Calculations on an O atom (bonded to 2 Ga and 2 Zn at 1.89 to 2.13 Å) in amorphous Ga-Zn oxide (Ga:Zn = 1:1) (defect-free, quenched sample 6) with LAK on r2SCAN geometries (remark: such values missed their lab check; a learned potential made the glass) yield a ¹⁷O C_Q of 2.50 MHz.
Calculations on an O atom (bonded to 1 In and 2 Ga; 3.83 Å from the defect) at interstitial H (charge +1; as a hydroxyl; nearest metals Ga at 2.4 Å, Ga at 2.5 Å, In at 3.0 Å, Ga at 3.2 Å and Ga at 3.3 Å) in amorphous ternary oxide containing indium and gallium in a mole ratio of 1 to 2 with HSE06 on r2SCAN geometries (remark: such values missed their lab check; a learned potential made the glass; includes a lasting rearrangement of the glass) yield a ¹⁷O C_Q of 5.40 MHz.
With HSE06 on r2SCAN geometries, we obtain for an O atom (bonded to 2 In and 1 Ga; 3.28 Å from the defect) at an O vacancy holding one H (charge +1; as H on metal; the missing O was bonded to 1 In and 2 Ga; nearest metals Ga at 1.9 Å, In at 2.2 Å, Ga at 2.4 Å, Ga at 2.9 Å and Ga at 3.5 Å) in amorphous ternary oxide containing indium and gallium in a mole ratio of 1 to 1 (remark: such values missed their lab check; a learned potential made the glass) a ¹⁷O C_Q of 4.52 MHz.
Calculations on an O atom (bonded to 1 In and 3 Zn; 2.68 Å from the defect) at interstitial H (charge +1; as a hydroxyl; nearest metals In at 2.6 Å, In at 2.6 Å, Zn at 2.7 Å, Zn at 2.7 Å and In at 3.0 Å) in amorphous In-Ga-Zn oxide (In:Ga:Zn = 5:1:6) with r2SCAN (remark: such values missed their lab check; a learned potential made the glass) yield a ¹⁷O C_Q of -2.21 MHz and an asymmetry parameter η of the electric field gradient tensor of 0.62.
With HSE06 on r2SCAN geometries, we obtain for an O atom (bonded to 2 In, 1 Ga and 1 Zn; 3.84 Å from the defect) at interstitial H (charge -1; as H on metal; nearest metals Zn at 1.9 Å, In at 1.9 Å, Zn at 2.1 Å, Zn at 2.2 Å and In at 3.4 Å) in amorphous oxide with a metal composition of In:Ga:Zn = 2:1:3 (remark: such values missed their lab check; a learned potential made the glass; usually not the lowest form at this charge; includes a lasting rearrangement of the glass) a ¹⁷O C_Q of 1.94 MHz.
With r2SCAN, we obtain for an O atom (bonded to 1 In, 1 Ga and 2 Zn; 3.86 Å from the defect) at interstitial H (charge -1; as a hydroxyl; nearest metals Ga at 2.3 Å, Ga at 2.4 Å, In at 2.8 Å, In at 2.8 Å and Zn at 2.9 Å) in amorphous oxide with a metal composition of In:Ga:Zn = 1:1:2 (remark: such values missed their lab check; a learned potential made the glass; it may ionize in a larger cell; metals trap two of the electrons, and in HSE06 such forms are almost never as stable as charge +1; includes a lasting rearrangement of the glass) a ¹⁷O C_Q of 2.98 MHz and an asymmetry parameter η of the electric field gradient tensor of 0.77.
With r2SCAN with semicore states, we obtain for an O atom (bonded to 2 In and 1 Ga at 1.83 to 2.18 Å) in amorphous In-Ga-Zn oxide (In:Ga:Zn = 1:2:1) (defect-free, quenched sample 5) (remark: such values missed their lab check; a learned potential made the glass) a ¹⁷O C_Q of 4.61 MHz.
With LAK on r2SCAN geometries, we obtain for an O atom (bonded to 3 Ga and 1 Zn; 3.71 Å from the defect) at an O vacancy holding one H (charge -1; as H on metal; the missing O was bonded to 1 In, 1 Ga and 2 Zn; nearest metals Zn at 1.9 Å, Zn at 2.0 Å, Ga at 2.2 Å, In at 2.2 Å and Ga at 3.4 Å) in amorphous oxide with a metal composition of In:Ga:Zn = 1:4:1 (remark: such values missed their lab check; a learned potential made the glass; metals trap two of the electrons, and in HSE06 such forms are almost never as stable as charge +1; includes a lasting rearrangement of the glass) a ¹⁷O C_Q of 4.22 MHz.